Computed values

When La,Nb-codoped polar orthorhombic ZrO2 (Pca2₁) with 6.25% La and 6.25% Nb on the cation sites ((001) film at +2% biaxial strain, one quasi-random Zr28La2Nb2O64 cell, uniform polarization reversal with oxygen crossing the cation planes, through Pbcm) is calculated with GGA-PBEsol (remark: not checked against measurements), the switching barrier is 138.0 meV per formula unit, the energy of the reversed state relative to the start, with the dopants left in place is 0.5 meV per formula unit and the spontaneous polarization (half the charge switched along c) is 72.0 μC/cm².
We ran GGA-PBEsol on wurtzite GaN co-doped with Li (8.33% of cation sites) and Hf (16.7% of cation sites) (stress-free, one quasi-random Ga36Hf8Li4N48 cell, lowest unconstrained path found for polarization reversal in 48 formula units) (remark: not checked against measurements) and found that its switching barrier is 76.2 meV per formula unit.
When the polar Pca2₁ phase of Hf0.5Zr0.5O2 with 3.12 cat.% Sr and compensating vacancies on 1.56% of O sites ((001) film at 0% biaxial strain, one quasi-random Zr16Hf15SrO63 cell, uniform polarization reversal through the tetragonal structure) is calculated with HSE06 on r2SCAN+rVV10 geometries (remark: not checked against measurements), the switching barrier is 54.4 meV per formula unit.
When AlN (wurtzite), Zr content 6.25% of cation sites, compensating cation vacancies 2.08% of cation sites ((0001) film at +1% biaxial strain, one quasi-random Al44Zr3N48 cell, uniform polarization reversal through the layered hexagonal structure) is calculated with r²SCAN (remark: not checked against measurements), the switching barrier is 270.9 meV per formula unit, the energy of the reversed state relative to the start, with the dopants left in place is 0.1 meV per formula unit and the spontaneous polarization (half the charge switched along c) is 120.6 μC/cm².
We ran r²SCAN on Ca,Ta-codoped polar orthorhombic ZrO2 (Pca2₁) with 6.25% Ca and 12.5% Ta on the cation sites (stress-free, one quasi-random Zr26Ta4Ca2O64 cell, uniform polarization reversal through the tetragonal structure) (remark: not checked against measurements) and found that its switching barrier is 33.1 meV per formula unit, its energy of the reversed state relative to the start, with the dopants left in place is -12.1 meV per formula unit and its spontaneous polarization (half the charge switched along c) is 49.2 μC/cm².
We ran r²SCAN on Sc,V-codoped polar orthorhombic ZrO2 (Pca2₁) with 6.25% Sc and 6.25% V on the cation sites (stress-free, one quasi-random Zr28Sc2V2O64 cell, lowest unconstrained path found for polarization reversal in 32 formula units) (remark: not checked against measurements) and found that its switching barrier is 6.2 meV per formula unit.
We ran r2SCAN+rVV10 on the polar Pca2₁ phase of Hf0.5Zr0.5O2 with 12.5 cat.% Tb and compensating vacancies on 3.12% of O sites (stress-free, one quasi-random Hf14Zr14Tb4O62 cell, lowest unconstrained path found for polarization reversal in 32 formula units) (remark: not checked against measurements) and found that its switching barrier is 64.4 meV per formula unit.
We ran r2SCAN+rVV10 on the polar Pca2₁ phase of ZrO2 with 6.25 cat.% Lu and compensating vacancies on 1.56% of O sites ((111) film at -2% biaxial strain, one quasi-random Zr30Lu2O63 cell, lowest unconstrained path found for polarization reversal in 32 formula units) (remark: not checked against measurements; its saddle is one of uniform reversal) and found that its switching barrier is 20.7 meV per formula unit.
We ran r2SCAN+rVV10 on wurtzite GaN with Mg on 16.7% of the cation sites and Ti on 16.7% of the cation sites ((0001) film at 0% biaxial strain, one quasi-random Ga32Mg8Ti8N48 cell, uniform polarization reversal through the layered hexagonal structure) (remark: not checked against measurements) and found that its switching barrier is 373.3 meV per formula unit, its energy of the reversed state relative to the start, with the dopants left in place is 1.2 meV per formula unit and its spontaneous polarization (half the charge switched along c) is 127.3 μC/cm².
When the polar Pca2₁ phase of HfO2 with 6.25 cat.% Tb and compensating vacancies on 1.56% of O sites (stress-free, one quasi-random Hf30Tb2O63 cell, uniform polarization reversal with oxygen crossing the cation planes, through Pbcm) is calculated with HSE06 on r2SCAN+rVV10 geometries (remark: not checked against measurements), the switching barrier is 189.1 meV per formula unit.
We ran r²SCAN on the polar Pca2₁ phase of HfO2 with 6.25 cat.% Pr and compensating vacancies on 1.56% of O sites (stress-free, one quasi-random Hf30Pr2O63 cell, uniform polarization reversal with oxygen crossing the cation planes, through Pbcm) (remark: not checked against measurements) and found that its switching barrier is 165.0 meV per formula unit, its energy of the reversed state relative to the start, with the dopants left in place is 5.6 meV per formula unit and its spontaneous polarization (half the charge switched along c) is 67.8 μC/cm².
When polar orthorhombic (Pca21) Hf0.5Zr0.5O2 with Ti on 12.5% of the cation sites ((111) film at +2% biaxial strain, one quasi-random Hf14Zr14Ti4O64 cell, uniform polarization reversal with the polar and spacer layers swapping roles) is calculated with r2SCAN+rVV10 (remark: not checked against measurements), the switching barrier is 31.7 meV per formula unit, the energy of the reversed state relative to the start, with the dopants left in place is -2.0 meV per formula unit, the spontaneous polarization (half the charge switched along c) is 39.4 μC/cm² and the spontaneous polarization (normal to the film) is 22.5 μC/cm².
We ran GGA-PBEsol on the polar Pca2₁ phase of HfO2 with 12.5 cat.% Gd and compensating vacancies on 3.12% of O sites ((001) film at -2% biaxial strain, one quasi-random Hf28Gd4O62 cell, uniform polarization reversal through the tetragonal structure) (remark: not checked against measurements) and found that its switching barrier is 41.6 meV per formula unit, its energy of the reversed state relative to the start, with the dopants left in place is 39.1 meV per formula unit and its spontaneous polarization (half the charge switched along c) is 40.8 μC/cm².
We ran GGA-PBEsol on polar orthorhombic (Pca21) ZrO2 with La on 6.25% of the cation sites and compensating vacancies on 1.56% of the O sites ((001) film at +3% biaxial strain, one quasi-random Zr30La2O63 cell, uniform polarization reversal with oxygen crossing the cation planes, through Pbcm) (remark: not checked against measurements) and found that its switching barrier is 142.9 meV per formula unit, its energy of the reversed state relative to the start, with the dopants left in place is 6.6 meV per formula unit and its spontaneous polarization (half the charge switched along c) is 72.1 μC/cm².
We ran HSE06 on r2SCAN+rVV10 geometries on the polar Pca2₁ phase of HfO2 with 6.25 cat.% Er and compensating vacancies on 1.56% of O sites ((111) film at 0% biaxial strain, one quasi-random Hf30Er2O63 cell, uniform polarization reversal through the tetragonal structure) (remark: not checked against measurements) and found that its switching barrier is 65.1 meV per formula unit.
When Al0.75Sc0.25N (wurtzite), Si content 6.25% of cation sites, compensating cation vacancies 2.08% of cation sites ((0001) film at 0% biaxial strain, one quasi-random Al32Sc12Si3N48 cell, uniform polarization reversal through the layered hexagonal structure) is calculated with DFT-LDA (remark: not checked against measurements), the switching barrier is 242.3 meV per formula unit, the energy of the reversed state relative to the start, with the dopants left in place is -1.6 meV per formula unit and the spontaneous polarization (half the charge switched along c) is 116.5 μC/cm².